## RuCl(CO)$_{3}$* dissociation to Ru(CO)$_{3}$* + Cl* at the (0001) surface of ruthenium
harmonic transition-state theory on rev-vdW-DF2 results
remark: this method missed its lab check on barriers
log10 of the forward rate constant in s⁻¹ (200 °C): 12.2
log10 of the forward rate constant in s⁻¹ (300 °C): 12.2
log10 of the forward rate constant in s⁻¹ (400 °C): 12.2
log10 of the backward rate constant in s⁻¹ (300 °C, per site at unit coverages): 10.8

## In at the Σ11 (113)[1-10] symmetric tilt grain boundary in fcc Cu, one solute atom per 0.85 nm²
RPBE results
remark: only its sign in r2SCAN was checked against measurements
Rice-Wang change in the work of separation per solute atom (negative if embrittling) (solute at its most stable site on either fracture surface): -0.76 eV

## SiI3 adsorbed on Si-terminated TaSi2(10-12)
optB88-vdW//rev-vdW-DF2 results
remark: the same calculation in rev-vdW-DF2 missed its lab check; some starts fell apart, so it may be short-lived
formation energy (against HI(g), SiH4(g) and H2(g)): -3.58 eV

## rutile cell of 8 TiO$_{2}$ formula units in which germanium replaces 5 of the titanium atoms, quasi-random site occupation (one cell), zero-stress geometry
r2SCAN+rVV10 results
remark: not checked against measurements
energy relative to 0.375 rutile TiO2 + 0.625 rutile GeO2: 73.4 meV per formula unit

## gas-phase reaction AlH(CH3)2 → AlH(CH3) + CH3
a collision-limit estimate on ωB97M(2)//PBE0-D3(BJ) with Lindemann falloff results
remark: not checked against measurements
log10 of an upper bound on the rate constant in s⁻¹ (300 °C, in 100 Pa of N2): -14.1

## InGaZnO$_{4}$ (amorphous, quench rate = 3 K/ps), O atom (bonded to 1 In and 2 Ga; 3.23 Å from the defect) at interstitial H (charge +1; as a hydroxyl; nearest metals Ga at 2.5 Å, Zn at 2.7 Å, Zn at 2.7 Å, In at 2.8 Å and Zn at 2.8 Å)
r2SCAN results
remark: not checked against measurements; a learned potential made the glass; without the cell's charged background, about 0.2 eV higher per unit of positive charge; with the core hole its sign may differ
initial-state O 1s binding-energy shift (relative to its element's mean in the defect-free film): -0.18 eV
initial-state O 1s binding-energy shift (relative to the same atom without the defect): 0.17 eV

## clean RuAl(110) surface, C atom (bonded to 3 H and C; one of 3 alike) of intact adsorbed (2,4-dimethylpentadienyl)(ethylcyclopentadienyl)ruthenium, surface coverage 1.00 nm⁻²
r2SCAN on r2SCAN+rVV10 geometries results
remark: partly dissociated, with a bond stretched by over 18%
Bader charge of C (ground state): 0.07 e
Bader charge of C (with the core hole, counting its charge): -1.08 e
adsorbate's gain of Bader electrons with the core hole (which overstates the charge transfer): 0.79
range of the initial-state C 1s shifts over the like atoms (highest less lowest): 0.27 eV

## an O vacancy with 2 N in place of 2 O beside it near the interface of amorphous HfO2 on amorphous InGaZn4O7, 0.6 Å into the amorphous InGaZn4O7 from interface 1
HSE06 results
remark: one site in one model; the defect moves or rebonds away from this site
net spin moment (charge state +2): 0.00 μB

## hydroxylated ($\bar{1}$11) surface of monoclinic ZrO$_{2}$ with 4.5 bridging OH groups per nm², surface Zr atom (bonded to 6 O, and to 2 O of the adsorbate; 1.1 Å below the adsorbate-free surface's top heavy atom) beside reacted acetylacetone (enol) (split into C5H7O2 (on Zr) and H (on O)), surface coverage 0.75 nm⁻²
PBEsol ΔSCF on r2SCAN+rVV10 geometries results
remark: its lab check passed, but had no case like this; other products may be lower; less sure for a transition metal in a compound
core-level Zr 3d5/2 binding-energy shift (relative to the substrate's own line): 0.42 eV

## the gas-phase dissociative electron attachment e⁻ + MgCl(NEt2) → Mg(NEt2) + Cl⁻
B2GP-PLYP-D3(BJ)//ωB97X-D3(BJ) results
remark: not checked against measurements
thermochemical threshold energy at 0 K: 1.36 eV

## amorphous multicomponent oxide with In, Ga and Zn cations in a mole ratio of 2:3:1, O atom (bonded to 3 Ga; 2.53 Å from the defect) at an O vacancy holding one H (charge -1; as H on metal; the missing O was bonded to 1 In and 2 Ga; nearest metals Ga at 1.6 Å, Ga at 2.2 Å, In at 2.5 Å, Ga at 2.7 Å and Ga at 3.5 Å)
HSE06 on r2SCAN geometries results
remark: such values missed their lab check; a learned potential made the glass; it may ionize in a larger cell; metals trap two of the electrons, and in HSE06 such forms are almost never as stable as charge +1
quadrupole coupling C_Q of ¹⁷O: 4.75 MHz

## gas-phase addition TS for MoO$_{2}$I$_{2}$ + H$_{2}$ → MoH(O)(OH)I$_{2}$, singlet-state reaction
ωB97X-D3(BJ) results
magnitude of the imaginary frequency: 1710 cm-1
Mo-H distance (additional bond between the two reactants): 1.85 Å
Mo-H Mayer bond order (additional bond between the two reactants): 0.25
total Hirshfeld charge on the first reactant's atoms: -0.09 e

## Al$_{7}$BN$_{8}$ (Cm), vanadium dopant on an Al site, ordered alloy, Wyckoff position 4b, coordinated by 4 N at an average distance of 1.90 Å
DD-RSH-CAM results
distance from the V atom to its nearest neighbour, N (charge -1): 2.04 Å
displacement of the V atom from the lattice site (charge -1): 0.18 Å
distance from the V atom to its nearest neighbour, N (charge -2): 2.03 Å
displacement of the V atom from the lattice site (charge -2): 0.28 Å
distance from the V atom to its nearest neighbour, N (charge -3): 2.10 Å
displacement of the V atom from the lattice site (charge -3): 0.33 Å

## interstitial fluorine in amorphous indium gallium zinc oxide (In:Ga:Zn = 1:3:2), site of a twofold-coordinated fluoride anion at charge -1, F–Zn and F–Ga distances of 2.03 and 2.03 Å respectively, Fermi energy at the conduction band edge, with respect to ½F$_{2}$
HSE06 results
remark: a learned potential made the glass; not checked against measurements; one site in one model
formation energy (charge -1): -3.43 eV

## an interstitial O at the 180° domain wall on (010) in polar orthorhombic (Pca21) HfO2, with the tetragonal pattern kept and the polar layers in register, charge -2, defect at (0, 0, 0.5) of the non-polar parent's cell, one defect per 53 Å² of wall
PBEsol on r2SCAN+rVV10 geometries results
remark: not checked against measurements; the defect partly reverses its neighbours; the defect changes its form as the wall passes; a layer can be half reversed, so the wall's places are only nominal; the extra O can hold its layer partly reversed; the wall slides freely from some places; uncorrected for its images' field, which can attract the wall
binding energy to the wall (positive if they attract): 0.083 eV

## amorphous multicomponent oxide with In, Ga and Zn cations in a mole ratio of 1:1:4, O atom (bonded to 4 Zn at 1.92 to 2.06 Å), melt-quench model no. 4, without defects
LAK on r2SCAN geometries results
remark: such values missed their lab check; a learned potential made the glass
quadrupole coupling C_Q of ¹⁷O: -2.06 MHz